Computed values

AgNa₂Cl₃ in Immm, orthorhombic, ε_biax = -2% in the (001) plane by PET-OMat-S+D3(BJ) (machine-learned potential) => elastic strain energy 2.910 meV atom⁻¹, avg. in-plane stress (+ = tension) -1.107 GPa
Ca4MgTe5 in Immm, +2% biaxial strain in the (001) plane, other dimensions held by LDA => elastic strain energy 7.682 meV atom⁻¹, avg. in-plane stress (+ = tension) 1.997 GPa
Hg₃Mg₂Se₃Te₂ in R3m, rhombohedral, +3% (0001) biaxial strain, out-of-plane dimension fixed by PBEsol+D3(BJ) => elastic strain energy 18.75 meV atom⁻¹, avg. in-plane stress (+ = tension) 3.185 GPa
Pb3SnSeTe3 in P4/mmm, +2% biaxial strain in the (001) plane by PET-OMat-S (machine-learned potential) => elastic strain energy 8.079 meV atom⁻¹, avg. in-plane stress (+ = tension) 1.842 GPa
NiSrTeO₆ in P312, trigonal, ε_biax = +1.2% in the (0001) plane by SevenNet-0+D3(BJ) (machine-learned potential) => elastic strain energy 2.239 meV atom⁻¹, avg. in-plane stress (+ = tension) 2.248 GPa
ordered NbAs₀.₅P₀.₅ in Pc, monoclinic, +1.8% shear, axes [100] and [010] by PBEsol => elastic strain energy 1.247 meV atom⁻¹, shear stress component 1.337 GPa
SnCs₂Cl₂I₂ in I4/mmm, tetragonal, ε_biax = +1.6% in the (100) plane by PBEsol => elastic strain energy 2.006 meV atom⁻¹, avg. in-plane stress (+ = tension) 0.503 GPa
AlAgTe₂ in Pmn2₁, orthorhombic, ε_biax = +0.8% in the (100) plane by r2SCAN => elastic strain energy 0.851 meV atom⁻¹, avg. in-plane stress (+ = tension) 0.552 GPa
AlGa₂InSb₂As₂ in Cm, monoclinic, -3% [001] uniaxial strain by PBEsol => elastic strain energy 6.421 meV atom⁻¹, axial stress under uniaxial loading (tensile positive) -2.495 GPa
zinc-blende GaN, ε_biax = -1% in the (110) plane by r²SCAN+D3(BJ) => elastic strain energy 3.083 meV atom⁻¹, avg. in-plane stress (+ = tension) -4.241 GPa
TcBa₂H₇ in Cm, monoclinic, +6.75% shear, axes [001] and [010] by PBEsol => elastic strain energy 1.495 meV atom⁻¹, shear stress component 0.514 GPa
Si₂CGe in I-42d, tetragonal, ε_biax = -0.75% in the (001) plane by LDA => elastic strain energy 1.278 meV atom⁻¹, avg. in-plane stress (+ = tension) -1.864 GPa
MgPb₂SSe₂ in Imm2, orthorhombic, +1.5% [100] uniaxial strain by optB88-vdW => elastic strain energy 1.290 meV atom⁻¹, axial stress under uniaxial loading (tensile positive) 1.040 GPa
Sn₃Pb₃Se₂Te₄ in C2/m, monoclinic, ε_biax = -3% in the (010) plane by r2SCAN => elastic strain energy 16.03 meV atom⁻¹, avg. in-plane stress (+ = tension) -2.840 GPa
PtSn₂S₃Se₃ in P3m1, trigonal, +2.4% strain along the [0001] axis, no transverse cell relaxation by rVV10 => elastic strain energy 1.193 meV atom⁻¹, axial stress under uniaxial loading (tensile positive) 0.667 GPa
zinc-blende AlAs in F-43m, +1.2% shear strain between [001] and [110] by PBEsol => elastic strain energy 0.530 meV atom⁻¹, shear stress component 0.617 GPa
NaCl-type InP, ε_biax = -1% in the (110) plane by GFN1-xTB (tight binding) => elastic strain energy 2.231 meV atom⁻¹, avg. in-plane stress (+ = tension) -1.907 GPa
zinc-blende CdTe, +1.6% [110] uniaxial strain by MS2 => elastic strain energy 1.026 meV atom⁻¹, axial stress under uniaxial loading (tensile positive) 0.606 GPa
GeSi11C2 in R3m, -2.4% uniaxial strain along [0001], other dimensions held by SevenNet-0 (machine-learned potential) => elastic strain energy 5.841 meV atom⁻¹, axial stress under uniaxial loading (tensile positive) -4.660 GPa
CoLaH₆ in R-3m, rhombohedral, ε_biax = -0.5% in the (0001) plane by MS2 => elastic strain energy 0.289 meV atom⁻¹, avg. in-plane stress (+ = tension) -0.991 GPa
GeSb₂Se₂Te₂ in R-3m, rhombohedral, +2% (10-10) biaxial strain, out-of-plane dimension fixed by PET-OMat-S (machine-learned potential) => elastic strain energy 7.492 meV atom⁻¹, avg. in-plane stress (+ = tension) 2.062 GPa
KMg₄SbBi₂ in P4/mmm, tetragonal, +2.4% strain along the [001] axis, no transverse cell relaxation by PBEsol+D3(BJ) => elastic strain energy 2.500 meV atom⁻¹, axial stress under uniaxial loading (tensile positive) 1.117 GPa
Si in Ia-3, cubic, ε_biax = -3% in the (001) plane by GAM => elastic strain energy 22.64 meV atom⁻¹, avg. in-plane stress (+ = tension) -6.476 GPa
Al4SiC4 in P63mc, +2.25% uniaxial strain along [11-20], other dimensions held by r2SCAN => elastic strain energy 6.444 meV atom⁻¹, axial stress under uniaxial loading (tensile positive) 7.999 GPa
MgCN₂ in R-3m, rhombohedral, ε_biax = +2.25% in the (0001) plane by r2SCAN => elastic strain energy 5.666 meV atom⁻¹, avg. in-plane stress (+ = tension) 3.888 GPa
TiAg₂BaF₈ in P2/m, monoclinic, ε_biax = +0.75% in the (100) plane by PBEsol => elastic strain energy 0.366 meV atom⁻¹, avg. in-plane stress (+ = tension) 0.543 GPa
3C-AlN, -1.5% [111] uniaxial strain by r2SCAN => elastic strain energy 3.485 meV atom⁻¹, axial stress under uniaxial loading (tensile positive) -6.875 GPa
Ni₂LaP₂ in I4/mmm, tetragonal, +2% (001) biaxial strain, out-of-plane dimension fixed by PET-MAD-S 1.6 (machine-learned potential) (remark: doubtful: it relaxed to a cell whose proportions differ from the given one's by over 8%) => elastic strain energy 10.46 meV atom⁻¹, avg. in-plane stress (+ = tension) 5.035 GPa
tetragonal TiPbO₃, ε_biax = -1% in the (110) plane by PBEsol => elastic strain energy 1.550 meV atom⁻¹, avg. in-plane stress (+ = tension) -1.984 GPa
Al₂In₂P₃As in R3m, rhombohedral, ε_biax = -1.5% in the (0001) plane by GFN1-xTB (tight binding) => elastic strain energy 4.023 meV atom⁻¹, avg. in-plane stress (+ = tension) -1.818 GPa
GaInCu₂Se₂S₂ in Fmm2, orthorhombic, -2.25% strain along the [010] axis, no transverse cell relaxation by r2SCAN => elastic strain energy 4.544 meV atom⁻¹, axial stress under uniaxial loading (tensile positive) -3.072 GPa
PtPdTi₆ in Pm-3, cubic, ε_biax = +2.25% in the (110) plane by PET-OMat-S (machine-learned potential) => elastic strain energy 9.502 meV atom⁻¹, avg. in-plane stress (+ = tension) 4.140 GPa